Calculated properties

According to LAK on r²SCAN geometries, an In atom (neighbours O at 2.13, 2.18, 2.19, 2.21 and 2.22 Å; nearest metal Zn at 3.12 Å; 2.1 Å from the defect) at an O vacancy (charge +1; the missing O was bonded to 1 In, 1 Ga and 2 Zn; nearest metals Ga at 1.8 Å, In at 2.1 Å, Zn at 2.3 Å, Zn at 2.5 Å and In at 3.6 Å) in non-crystalline InGaZnO₄ formed by cooling at 270 kelvin per picosecond (remark: a learned potential made the glass; this form is never the stable one in HSE06) has a s contribution to the local spin moment in the PAW sphere of 0.022 electrons, an α minus β p-electron population in the atom's PAW sphere of 0.025 electrons and a d component of the site-projected spin magnetisation (PAW sphere) of 0.010 electrons.